{"compound": "reaction Mo(CH2CCH2)Cp(CO)2* → MoCp(CO)2* + CH2CCH2* on Mo(111)", "method": "harmonic transition-state theory on optB88-vdW//rev-vdW-DF2", "remark": "the same calculation in rev-vdW-DF2 missed its lab check on barriers", "log10(kf/s⁻¹) at 200 °C": 6.2, "log10(kf/s⁻¹) at 300 °C": 7.4, "log10(kf/s⁻¹) at 400 °C": 8.3, "base-10 logarithm of the per-site reverse rate constant in s⁻¹ at 300 °C and unit coverages": 5.5}
{"compound": "CH3NC* + O* → CH2NC* + OH* step on the (0001) surface of Ru", "method": "harmonic transition-state theory on rev-vdW-DF2", "remark": "this method missed its lab check on barriers", "log₁₀(k1/s⁻¹), forward step, per site with θ = 1 for each adsorbed reactant, T = 200 °C": -0.5, "log₁₀(k1/s⁻¹), forward step, per site with θ = 1 for each adsorbed reactant, T = 300 °C": 1.7, "log₁₀(k1/s⁻¹), forward step, per site with θ = 1 for each adsorbed reactant, T = 400 °C": 3.3, "base-10 logarithm of the per-site reverse rate constant in s⁻¹ at 300 °C and unit coverages": 7.8}
{"compound": "dissociation of adsorbed BN into adsorbed B and N on Al-terminated Al3Ta(110)", "method": "harmonic transition-state theory on r²SCAN+rVV10//rev-vdW-DF2", "remark": "the same calculation in rev-vdW-DF2 missed its lab check on barriers", "log10(kf/s⁻¹) at 200 °C": -8.8, "log10(kf/s⁻¹) at 300 °C": -5.0, "log10(kf/s⁻¹) at 400 °C": -2.3, "base-10 logarithm of the per-site reverse rate constant in s⁻¹ at 300 °C and unit coverages": 8.8}
{"compound": "AlH(CH3)Br(ads) → Al(CH3)Br(ads) + H(ads) on Al-terminated Al3Ti(110)", "method": "harmonic transition-state theory on RPBE//rev-vdW-DF2", "log10(kf/s⁻¹) at 200 °C": 11.1, "log10(kf/s⁻¹) at 300 °C": 11.5, "log10(kf/s⁻¹) at 400 °C": 11.8, "base-10 logarithm of the per-site reverse rate constant in s⁻¹ at 300 °C and unit coverages": 11.7, "log10 of the reaction probability per incident gas molecule at 300 °C": 0.0}
{"compound": "CH3C(O)CC(CH2)O* + O* → CH3C(O)CC(CH)O* + OH* step on the (211) surface of Ir", "method": "harmonic transition-state theory on rev-vdW-DF2", "remark": "this method missed its lab check on barriers", "log₁₀(k1/s⁻¹), forward step, per site with θ = 1 for each adsorbed reactant, T = 200 °C": -2.2, "log₁₀(k1/s⁻¹), forward step, per site with θ = 1 for each adsorbed reactant, T = 300 °C": 0.4, "log₁₀(k1/s⁻¹), forward step, per site with θ = 1 for each adsorbed reactant, T = 400 °C": 2.2, "base-10 logarithm of the per-site reverse rate constant in s⁻¹ at 300 °C and unit coverages": 0.3}
{"compound": "reaction Rh(acac)2* + O* → Rh(acac)* + CH3C(O)2CHC(CH3)O* on Rh(211)", "system": "acac: acetylacetonate", "method": "harmonic transition-state theory on r²SCAN+rVV10//rev-vdW-DF2", "remark": "the same calculation in rev-vdW-DF2 missed its lab check on barriers; DFT didn't follow the whole path; the slab's lower magnetic state isn't used; further bonds break past the saddle", "log₁₀(k1/s⁻¹), forward step, per site with θ = 1 for each adsorbed reactant, T = 200 °C": -7.7, "log₁₀(k1/s⁻¹), forward step, per site with θ = 1 for each adsorbed reactant, T = 300 °C": -4.1, "log₁₀(k1/s⁻¹), forward step, per site with θ = 1 for each adsorbed reactant, T = 400 °C": -1.5, "base-10 logarithm of the per-site reverse rate constant in s⁻¹ at 300 °C and unit coverages": 0.3}
{"compound": "reaction Mo(N(CH3)2)3(NH2)* → Mo(N(CH3)2)2(NH2)* + N(CH3)2* on Mo/N-terminated β-Mo2N(001)", "method": "harmonic transition-state theory on optB88-vdW//rev-vdW-DF2", "remark": "the same calculation in rev-vdW-DF2 missed its lab check on barriers; the barrier may be too low, as DFT didn't follow the whole path", "log10(kf/s⁻¹) at 200 °C": 4.8, "log10(kf/s⁻¹) at 300 °C": 6.0, "log10(kf/s⁻¹) at 400 °C": 6.9, "base-10 logarithm of the per-site reverse rate constant in s⁻¹ at 300 °C and unit coverages": 3.3}
{"compound": "the reaction SiCl3F* → SiCl2F* + Cl* on Si-terminated C54-TiSi2(111)", "method": "harmonic transition-state theory on r²SCAN+rVV10//rev-vdW-DF2", "remark": "the same calculation in rev-vdW-DF2 missed its lab check on barriers", "log10(kf/s⁻¹) at 200 °C": 3.6, "log10(kf/s⁻¹) at 300 °C": 5.1, "log10(kf/s⁻¹) at 400 °C": 6.2, "base-10 logarithm of the per-site reverse rate constant in s⁻¹ at 300 °C and unit coverages": 0.6, "log10 of the reaction probability per incident gas molecule at 300 °C": -8.1}
{"compound": "splitting of CH2CHCH* into C2H2* and CH2* on the CoSi2(111) surface with silicon as the outermost layer", "method": "harmonic transition-state theory on rev-vdW-DF2", "remark": "this method missed its lab check on barriers", "log10(kf/s⁻¹) at 200 °C": 3.4, "log10(kf/s⁻¹) at 300 °C": 5.1, "log10(kf/s⁻¹) at 400 °C": 6.3, "base-10 logarithm of the per-site reverse rate constant in s⁻¹ at 300 °C and unit coverages": 4.8}
{"compound": "bond scission in adsorbed CH3NH2 yielding CH3NH* + H* on the Ni/Si termination of NiSi(010) (Miller indices for b < a < c)", "method": "harmonic transition-state theory on r²SCAN+rVV10//rev-vdW-DF2", "remark": "the same calculation in rev-vdW-DF2 missed its lab check on barriers", "log10(kf/s⁻¹) at 200 °C": 7.5, "log10(kf/s⁻¹) at 300 °C": 8.4, "log10(kf/s⁻¹) at 400 °C": 9.0, "base-10 logarithm of the per-site reverse rate constant in s⁻¹ at 300 °C and unit coverages": 4.7, "log10 of the reaction probability per incident gas molecule at 300 °C": 0.0}
{"compound": "splitting of chemisorbed SiHCl2 into adsorbed SiHCl and a chlorine adatom on Si-terminated WSi2(112) with the tetragonal structure", "method": "harmonic transition-state theory on RPBE//rev-vdW-DF2", "remark": "the surface itself rearranges", "log10(kf/s⁻¹) at 200 °C": 6.0, "log10(kf/s⁻¹) at 300 °C": 7.1, "log10(kf/s⁻¹) at 400 °C": 7.8, "base-10 logarithm of the per-site reverse rate constant in s⁻¹ at 300 °C and unit coverages": 4.7}
{"compound": "CHCHCHC(a) → CHCHCH(a) + C(a) on a tetragonal MoSi2(112) slab terminated by Si", "method": "harmonic transition-state theory on RPBE//rev-vdW-DF2", "log10(kf/s⁻¹) at 200 °C": -7.5, "log10(kf/s⁻¹) at 300 °C": -3.9, "log10(kf/s⁻¹) at 400 °C": -1.4}
{"compound": "cleavage of SiCl3CH3* into CH3* and SiCl3* on IrSi(011) terminated by Si (axis convention b < a < c)", "method": "harmonic transition-state theory on r²SCAN+rVV10//rev-vdW-DF2", "remark": "the same calculation in rev-vdW-DF2 missed its lab check on barriers; only an estimate, as no saddle converged", "log10(kf/s⁻¹) at 200 °C": -0.4, "log10(kf/s⁻¹) at 300 °C": 1.8, "log10(kf/s⁻¹) at 400 °C": 3.3, "base-10 logarithm of the per-site reverse rate constant in s⁻¹ at 300 °C and unit coverages": -11.2, "log10 of the reaction probability per incident gas molecule at 300 °C": -9.6}
{"compound": "elementary step SiHCH3* + * → CH3* + SiH* on Cu(111)", "method": "harmonic transition-state theory on rev-vdW-DF2", "remark": "this method missed its lab check on barriers", "log10(kf/s⁻¹) at 200 °C": 0.3, "log10(kf/s⁻¹) at 300 °C": 2.5, "log10(kf/s⁻¹) at 400 °C": 4.1, "base-10 logarithm of the per-site reverse rate constant in s⁻¹ at 300 °C and unit coverages": 9.7}
{"compound": "NH2* + O* → NH* + OH* step on the (111) surface of Ni", "method": "harmonic transition-state theory on RPBE//rev-vdW-DF2", "log₁₀(k1/s⁻¹), forward step, per site with θ = 1 for each adsorbed reactant, T = 200 °C": 2.9, "log₁₀(k1/s⁻¹), forward step, per site with θ = 1 for each adsorbed reactant, T = 300 °C": 4.7, "log₁₀(k1/s⁻¹), forward step, per site with θ = 1 for each adsorbed reactant, T = 400 °C": 5.9, "base-10 logarithm of the per-site reverse rate constant in s⁻¹ at 300 °C and unit coverages": 3.9}
{"compound": "dissociation of adsorbed Al(CH3CH(CH2)CH3)2(Cp) into adsorbed Al(CH3CH(CH2)CH3)2 and adsorbed Cp on Al/Sc-terminated Al3Sc(111)", "method": "harmonic transition-state theory on r²SCAN+rVV10//rev-vdW-DF2", "remark": "the same calculation in rev-vdW-DF2 missed its lab check on barriers", "log10(kf/s⁻¹) at 200 °C": 12.3, "log10(kf/s⁻¹) at 300 °C": 12.5, "log10(kf/s⁻¹) at 400 °C": 12.5, "base-10 logarithm of the per-site reverse rate constant in s⁻¹ at 300 °C and unit coverages": 1.7, "log10 of the reaction probability per incident gas molecule at 300 °C": 0.0}
{"compound": "CH2CH(ads) → C2H2(ads) + H(ads) on Al-terminated RuAl(100)", "method": "harmonic transition-state theory on rev-vdW-DF2", "remark": "this method missed its lab check on barriers", "log10(kf/s⁻¹) at 200 °C": 1.7, "log10(kf/s⁻¹) at 300 °C": 3.5, "log10(kf/s⁻¹) at 400 °C": 4.7, "base-10 logarithm of the per-site reverse rate constant in s⁻¹ at 300 °C and unit coverages": 6.7}
{"compound": "Al(CH3)2ClF* ⟶ Al(CH3)2F* + Cl* at the Al-terminated (110) facet of γ-phase TiAl", "method": "harmonic transition-state theory on rev-vdW-DF2", "remark": "this method missed its lab check on barriers", "log10(kf/s⁻¹) at 200 °C": 7.3, "log10(kf/s⁻¹) at 300 °C": 8.2, "log10(kf/s⁻¹) at 400 °C": 8.8, "base-10 logarithm of the per-site reverse rate constant in s⁻¹ at 300 °C and unit coverages": 10.6}